Simulation summary

With r²SCAN, we obtain for the CrB-type HfNi(010) surface (Hf termination above Ni) a Hf surface-atom displacement along the outward normal, referenced to the slab center of -0.08 angstrom. Calculations on the bismuth pyrotitanate(010) surface in C2/m (Bi termination above 2 O) with r²SCAN yield a Bi surface-atom displacement along the outward normal, referenced to the slab center of -0.16 angstrom. Calculations on the silver lanthanum double tungstate(11-1) surface in C2/m (O termination above O) with r²SCAN yield an O surface-atom displacement along the outward normal, referenced to the slab center of 0.12 angstrom. With r²SCAN, we obtain for the Mg2TaN3(131) surface in C2/m (Mg2TaN3 termination above Mg2TaN3) a Mg surface-atom displacement along the outward normal, referenced to the slab center of 0.02 angstrom and a Ta surface-atom displacement along the outward normal, referenced to the slab center of -0.13 angstrom.